Calculated properties

1. InAl11O17 in P63/mmc: Boltzmann equation in r2SCAN share of the lattice thermal conductivity that is tunnelling between modes at 300 K by the Boltzmann equation in r2SCAN 14.43 %, mean width of the phonons, as a share of their frequency, at 300 K by the Boltzmann equation in r2SCAN 1.81 %
2. CaFe2O4-type SrIn₂O₄: Boltzmann equation in r2SCAN share of the lattice thermal conductivity that is tunnelling between modes at 300 K by the Boltzmann equation in r2SCAN 6.05 %, ratio of the best direction's lattice thermal conductivity to the worst's at 300 K by the Boltzmann equation in r2SCAN 2.03, lattice thermal conductivity in its worst direction at 300 K by the Boltzmann equation in r2SCAN 5.20 W/(m K), mean width of the phonons, as a share of their frequency, at 300 K by the Boltzmann equation in r2SCAN 2.04 %, mean lattice thermal conductivity in r2SCAN at 300 K 7.13 W/(m K)
3. chalcopyrite CuAlSe2 in I-42d: Boltzmann equation in r2SCAN share of the lattice thermal conductivity that is tunnelling between modes at 300 K by the Boltzmann equation in r2SCAN 1.97 %, ratio of the best direction's lattice thermal conductivity to the worst's at 300 K by the Boltzmann equation in r2SCAN 1.09, lattice thermal conductivity in its worst direction at 300 K by the Boltzmann equation in r2SCAN 5.55 W/(m K), mean width of the phonons, as a share of their frequency, at 300 K by the Boltzmann equation in r2SCAN 1.74 %, mean lattice thermal conductivity at 300 K by the Boltzmann equation in r2SCAN 5.72 W/(m K)
4. GaAsO4 in C2221: Boltzmann equation in r2SCAN share of the lattice thermal conductivity that is tunnelling between modes at 300 K by the Boltzmann equation in r2SCAN 7.91 %, ratio of the best direction's lattice thermal conductivity to the worst's at 300 K by the Boltzmann equation in r2SCAN 1.71, lattice thermal conductivity in its worst direction at 300 K by the Boltzmann equation in r2SCAN 3.27 W/(m K), mean width of the phonons, as a share of their frequency, at 300 K by the Boltzmann equation in r2SCAN 2.70 %, mean lattice thermal conductivity at 300 K by the Boltzmann equation in r2SCAN 4.10 W/(m K), mean lattice thermal conductivity in r2SCAN at 300 K in grains of 20 nm 1.99 W/(m K)
5. chalcopyrite LiGaTe₂ in I-42d: Boltzmann equation in r2SCAN+rVV10 share of the lattice thermal conductivity that is tunnelling between modes at 300 K by the Boltzmann equation in r2SCAN 1.41 %, ratio of the best direction's lattice thermal conductivity to the worst's at 300 K by the Boltzmann equation in r2SCAN 1.36, lattice thermal conductivity in its worst direction at 300 K by the Boltzmann equation in r2SCAN 5.30 W/(m K), mean width of the phonons, as a share of their frequency, at 300 K by the Boltzmann equation in r2SCAN 1.00 %, mean lattice thermal conductivity at 300 K by the Boltzmann equation in r2SCAN 5.93 W/(m K), mean lattice thermal conductivity in r2SCAN with dispersion forces at 300 K in grains of 20 nm 1.52 W/(m K)
6. B20 RuSi: Boltzmann equation in r2SCAN share of the lattice thermal conductivity that is tunnelling between modes at 300 K by the Boltzmann equation in r2SCAN 1.05 %, ratio of the best direction's lattice thermal conductivity to the worst's at 300 K by the Boltzmann equation in r2SCAN 1.00, lattice thermal conductivity in its worst direction at 300 K by the Boltzmann equation in r2SCAN 16.02 W/(m K), mean width of the phonons, as a share of their frequency, in r2SCAN at 300 K 0.7 %, mean lattice thermal conductivity at 300 K by the Boltzmann equation in r2SCAN 16.02 W/(m K)
7. SrZnAsF in P4/nmm: Boltzmann equation in r2SCAN+rVV10 share of the lattice thermal conductivity that is tunnelling between modes at 300 K by the Boltzmann equation in r2SCAN 3.39 %, ratio of the best direction's lattice thermal conductivity to the worst's at 300 K by the Boltzmann equation in r2SCAN 1.57, lattice thermal conductivity in its worst direction at 300 K by the Boltzmann equation in r2SCAN 3.45 W/(m K), mean width of the phonons, as a share of their frequency, at 300 K by the Boltzmann equation in r2SCAN 1.96 %, mean lattice thermal conductivity in r2SCAN with dispersion forces at 300 K 4.8 W/(m K)
8. orthorhombic Ca₂MnS₃ (calcium manganese sulfide) in Pnma: Boltzmann equation in r2SCAN+rVV10 share of the lattice thermal conductivity that is tunnelling between modes at 300 K by the Boltzmann equation in r2SCAN 14.74 %, mean width of the phonons, as a share of their frequency, at 300 K by the Boltzmann equation in r2SCAN 2.14 %
9. rhombohedral BeP₂N₄ in R-3: Boltzmann equation in r2SCAN share of the lattice thermal conductivity that is tunnelling between modes at 300 K by the Boltzmann equation in r2SCAN 0.82 %, ratio of the best direction's lattice thermal conductivity to the worst's at 300 K by the Boltzmann equation in r2SCAN 1.57, lattice thermal conductivity in its worst direction at 300 K by the Boltzmann equation in r2SCAN 79.39 W/(m K), mean width of the phonons, as a share of their frequency, at 300 K by the Boltzmann equation in r2SCAN 0.22 %, mean lattice thermal conductivity in r2SCAN at 300 K 94.5 W/(m K)
10. chalcopyrite CuGaTe2 in I-42d: Boltzmann equation in r2SCAN share of the lattice thermal conductivity that is tunnelling between modes at 300 K by the Boltzmann equation in r2SCAN 1.25 %, ratio of the best direction's lattice thermal conductivity to the worst's at 300 K by the Boltzmann equation in r2SCAN 1.00, lattice thermal conductivity in its worst direction at 300 K by the Boltzmann equation in r2SCAN 11.74 W/(m K), mean width of the phonons, as a share of their frequency, at 300 K by the Boltzmann equation in r2SCAN 1.01 %, mean lattice thermal conductivity at 300 K by the Boltzmann equation in r2SCAN 11.75 W/(m K) [expt.: thermal conductivity 0.064 W/(cm K) (chalcopyrite)]
11. tetragonal Ga₄GeSb₂S in I-42m: Boltzmann equation in r2SCAN+rVV10 share of the lattice thermal conductivity that is tunnelling between modes at 300 K by the Boltzmann equation in r2SCAN 1.34 %, ratio of the best direction's lattice thermal conductivity to the worst's at 300 K by the Boltzmann equation in r2SCAN 1.11, lattice thermal conductivity in its worst direction at 300 K by the Boltzmann equation in r2SCAN 8.05 W/(m K), mean width of the phonons, as a share of their frequency, at 300 K by the Boltzmann equation in r2SCAN 1.22 %, mean lattice thermal conductivity at 300 K by the Boltzmann equation in r2SCAN 8.62 W/(m K)
12. rhombohedral Sr₂Zr₇O₁₆ (strontium zirconium oxide) in R-3: Boltzmann equation in r2SCAN share of the lattice thermal conductivity that is tunnelling between modes at 300 K by the Boltzmann equation in r2SCAN 11.93 %, ratio of the best direction's lattice thermal conductivity to the worst's at 300 K by the Boltzmann equation in r2SCAN 1.18, lattice thermal conductivity in its worst direction at 300 K by the Boltzmann equation in r2SCAN 5.67 W/(m K), mean width of the phonons, as a share of their frequency, in r2SCAN at 300 K 2.3 %, mean lattice thermal conductivity at 300 K by the Boltzmann equation in r2SCAN 6.02 W/(m K)